First-principles data

1. BaCdFP [P4/nmm, No. 129], (100) surface plane, film thickness 6.6 Å: GGA-PBE surface energy σ 0.6 J m-2
2. ordered PtGe₀.₅Si₀.₅ [Pmn2₁, No. 31], (100) surface plane, film thickness 5.4 Å: r²SCAN surface energy σ 1.4 J m-2
3. ZnSiN2 [P3m1], (11-20) surface, 10.7 Å film: GGA-PBE surface energy σ 0.9 J m-2
4. rocksalt AgCl, (001) surface plane, film thickness 10.9 Å: r²SCAN+rVV10 (remark: doubtful: it includes the strain energy of another functional's geometry) surface energy σ 0.4 J m-2
5. ordered Hf₀.₅Zr₀.₅O₂ [Pc, No. 7], (010) surface plane, film thickness 15.9 Å: GGA-PBEsol (remark: doubtful: it includes the strain energy of another functional's geometry) surface energy σ 1.6 J m-2
6. Hg₂Sr₃ [P4/mbm, No. 127], (100) surface plane, film thickness 13.7 Å: revPBE (remark: doubtful: it includes the strain energy of another functional's geometry) surface energy σ 0.4 J m-2
7. ordered GaP₀.₅Sb₀.₅ [R3m, No. 160], (11-20) surface plane, film thickness 8.3 Å: GGA-PBE surface energy σ 0.4 J m-2
8. AsNbP [C2/m, No. 12], (100) surface plane, film thickness 12.1 Å: PET-OMat-S+D3(BJ) (machine-learned potential) surface energy σ 1.8 J m-2
9. ordered Mg₀.₅Zn₀.₅O [P3m1, No. 156], (11-20) surface plane, film thickness 9.8 Å: GGA-PBE (remark: doubtful: it includes the strain energy of another functional's geometry) surface energy σ 1.3 J m-2
10. CaBi2 [Cmcm], (001) surface, 11.3 Å film: r²SCAN+rVV10 (remark: doubtful: it includes the strain energy of another functional's geometry) surface energy σ 0.7 J m-2
11. hexagonal ILi, (10-10) surface plane, film thickness 7.9 Å: TPSS (remark: doubtful: it includes the strain energy of another functional's geometry) surface energy σ 0.1 J m-2
12. Zn4SSe2Te [P3m1], (11-20) surface, 8.2 Å film: r²SCAN+rVV10 (remark: doubtful: it includes the strain energy of another functional's geometry) surface energy σ 0.4 J m-2
13. ordered Mg₀.₄Zn₀.₆Te [R3m, No. 160], (010) surface plane, film thickness 4.4 Å: PET-OMat-S (machine-learned potential) surface energy σ 0.2 J m-2
14. ordered HgSe₀.₅Te₀.₅ [P3m1, No. 156], (11-20) surface plane, film thickness 8.9 Å: LDA surface energy σ 0.2 J m-2
15. LiNiP [P4/nmm], (100) surface, 5.6 Å film: GGA-PBE surface energy σ 0.9 J m-2
16. N₂OTi₂Zr [I4mm, No. 107], (110) surface plane, film thickness 6.6 Å: GGA-PBEsol surface energy σ 1.3 J m-2
17. AuCoGe₂Ti₂ [Pmn2₁, No. 31], (100) surface plane, film thickness 7.6 Å: GGA-PBEsol surface energy σ 1.7 J m-2
18. Ge2BiSbTe5 [Cm], (010) surface, 6.1 Å film: LAK (remark: doubtful: it includes the strain energy of another functional's geometry) surface energy σ 0.1 J m-2
19. gamma-AlTi [P4/mmm, No. 123], (110) surface plane, film thickness 7.9 Å: MACE-MPA-0 (machine-learned potential) surface energy σ 1.6 J m-2
20. CGeSi₂ [P3m1, No. 156], (11-20) surface plane, film thickness 8.7 Å: GGA-PBE surface energy σ 0.2 J m-2
21. CMoW [P3m1, No. 156], (11-20) surface plane, film thickness 6.1 Å: PET-OMAD-S (machine-learned potential) surface energy σ 3.4 J m-2
22. FePt [R-3m, No. 166], (11-20) surface plane, film thickness 9.4 Å: PET-OMat-S (machine-learned potential) surface energy σ 2.1 J m-2
23. Cu3Au-type MnNi₃, (111) surface plane, film thickness 8.1 Å: GGA-PBE (remark: doubtful: it includes the strain energy of another functional's geometry) surface energy σ 2.0 J m-2
24. IIn [Cmcm, No. 63], (010) surface plane, film thickness 6.2 Å: PBE+SOC surface energy σ 0.0 J m-2